SrFe2PAs (space group I4mm) / LAK (remark: doubtful: it includes the strain energy of another functional's geometry) / E_f -0.26 eV atom⁻¹
Ag2Bi2O2SSe (space group P4mm) / DFT (r2SCAN) / electron band mass 0.24 mₑ